Simulation summary

- the reaction MoI4* + SiCl3* → MoI3* + SiCl3I* on Si-terminated Mo3Si(110): optB88-vdW//rev-vdW-DF2 (remark: the same calculation in rev-vdW-DF2 missed its lab check) activation energy E_a (reference: reactants adsorbed separately) 0.69 eV
- a-In2O3, O atom (neighbours In at 2.04 Å (which has 6 O), In at 2.05 Å (5 O), In at 2.09 Å (5 O); 2.89 Å from the defect) at an O vacancy holding one H (charge +1; as H on metal; the missing O was bonded to 4 In; nearest metals In at 1.8 Å, In at 2.6 Å, In at 2.6 Å, In at 3.6 Å and In at 3.6 Å): DFT-r2SCAN (remark: not checked against measurements; a learned potential made the glass; includes a lasting rearrangement of the glass; without the cell's charged background, about 0.2 eV higher per unit of positive charge; with the core hole its sign may differ) initial-state contribution to the O 1s binding energy shift from the average over O atoms in the defect-free film -0.47 eV, initial-state chemical shift of the O 1s XPS binding energy from the same atom's defect-free value -0.99 eV
- SiClF3 on the Si-terminated IrSi(011) surface (axes b < a < c): optB88-vdW//rev-vdW-DF2 (remark: the same calculation in rev-vdW-DF2 missed its lab check on binding energies) harmonic Gibbs free energy of adsorption at 10 Pa and 200 °C 0.76 eV, harmonic Gibbs free energy of adsorption at 10 Pa and 300 °C 0.99 eV, harmonic Gibbs free energy of adsorption at 10 Pa and 400 °C 1.21 eV
- otherwise H-saturated 4H-SiC(000-1), reaction NH2* → NH2(g) (desorption of a radical) at a surface C atom, H bonded to a neighbouring C, A = 0.98 nm² per cell: HSE06-D3(BJ)//r2SCAN+rVV10 (remark: not checked against measurements) energy of desorption 3.52 eV
- Rh(C2H4)2 adsorbed on Al/Rh-terminated RhAl(110): rev-vdW-DF2 smallest bond length between Rh of the adsorbate and Al of the surface 2.38 Å, shortest Rh(adsorbate)–Rh(surface) bond length 2.82 Å, longest rhodium-carbon bond length in the adsorbate 2.25 Å, longest C-C bond length in the adsorbate 1.40 Å
- Co substituting for Al at the (211) twin boundary in θ-CuAl2, 2.71 solute atoms per nm²: DFT (LDA) (remark: may include another fault beside the boundary; the functionals differ on the solute's moment) Co dopant magnetic moment 0.00 Bohr magnetons
- m-TaS3, after r2SCAN structural relaxation, unit cell with b < a < c: HSE06 + Boltzmann transport with a constant mean free path (remark: not checked against measurements; without dispersion, so weakly bound layers or chains may lie too far apart) [ρ(B) − ρ(0)]/ρ(0) (orbital, B ⊥ J, mean of three axes, Bλ = 100 T nm) 2.1 %, [ρ(B) − ρ(0)]/ρ(0) (orbital, B ⊥ J, mean of three axes, Bλ = 1000 T nm) 140 %, longitudinal orbital magnetoresistance Δρ/ρ at Bℓ = 100 T nm, averaged over three axes 0.64 %, longitudinal orbital magnetoresistance Δρ/ρ at Bℓ = 1000 T nm, averaged over three axes 24 %
- diamond cubic Si, complex of zinc on a lattice site and hydrogen in an interstitial position, charge 0, spin 1/2, about C1 symmetry, nucleus: Si with 4 Si at 2.36 to 2.37 Å, 7.77 Å from the atom with the most spin: DD-PBE0 on HSE06 geometries (remark: probably depends on the cell's size) site spin magnetisation (Voronoi-cell integration) 0.024 electrons
- gaseous CrBr⁺, quintet, cation of: chromium monobromide: ωB97X-D3(BJ) vibrational zero-point energy 0.023 eV, ω_e 376 cm⁻¹
- uncovered (110) face of molybdenum, O atom (in C4H10AlO; bonded to C and Al, and to 2 Mo of the surface) of reacted AlMe2(OiPr) (split into C4H10AlO (on Mo) and CH3 (on Mo)), adsorbed at a surface density of 0.89 × 10¹⁴ per cm²: r2SCAN ΔSCF on r2SCAN+rVV10 geometries (remark: its lab check passed, but had no case like this; other products may be lower) O 1s binding energy (referenced to the Fermi level, calibrated to one measured line) 532.09 eV
- Ba-I, r²SCAN geometry: DFT-HSE06 (remark: the structure isn't fully relaxed) ρλ at constant λ 27.3 ×10⁻¹⁶ Ω m²
- a-Ga2O3, O atom (bonded to 4 Ga; 3.46 Å from the defect) at interstitial H (charge -1; as H on metal; nearest metals Ga at 1.6 Å, Ga at 2.5 Å, Ga at 2.6 Å, Ga at 2.8 Å and Ga at 3.7 Å): DFT-r2SCAN (remark: not checked against measurements; a learned potential made the glass; usually not the lowest form at this charge; includes a lasting rearrangement of the glass; without the cell's charged background, about 0.2 eV higher per unit of positive charge; with the core hole its sign may differ) initial-state contribution to the O 1s binding energy shift from the average over O atoms in the defect-free film -0.40 eV, initial-state chemical shift of the O 1s XPS binding energy from the same atom's defect-free value -0.29 eV
- hexagonal La2O3 [P-3m1], vacancy of La, net spin 1 μB at charge 0 and 0 μB at charge -1, in a metastable form at charge -1: DFT-r2SCAN (remark: the same atoms are lower as another defect; from an extrapolated curve; such values missed their lab check) structural relaxation energy of the q = 0 state from the atomic positions of the q = -1 state 0.86 eV, electron–phonon coupling strength (Huang–Rhys factor) in charge state 0, from the geometry of charge state -1 30
- wurtzite GaN with Yb on 8.33% of the cation sites, stress-free, one quasi-random Ga44Yb4N48 cell, single domain: DFT-HSE06 (remark: not checked against measurements) piezoelectric coefficient e33 1.05 C m⁻², piezoelectric coefficient e31 -0.47 C m⁻², piezoelectric coefficient e15 -0.29 C m⁻², substrate-clamped piezoelectric coefficient (e31,f) -0.81 C m⁻²
- hexagonal Laves phase ScOs2, r²SCAN geometry: r2SCAN + SOC specific Sharvin conductance, (0001) plane 0.808 ×10¹⁵ S/m², specific Sharvin conductance, (10-10) plane 0.419 ×10¹⁵ S/m², specific Sharvin conductance, (11-20) plane 0.424 ×10¹⁵ S/m², specific Sharvin conductance, (10-11) plane 0.588 ×10¹⁵ S/m²
- theta-TaN [P-6m2], Ga on Ta's site: RPBE (remark: not checked against measurements) lowest principal value of the force dipole tensor (positive when it dilates the crystal) 0.0 eV, intermediate eigenvalue of the elastic dipole tensor (positive for lattice expansion) 0.0 eV, elastic dipole tensor, max. principal value (> 0 for expansion) 6.1 eV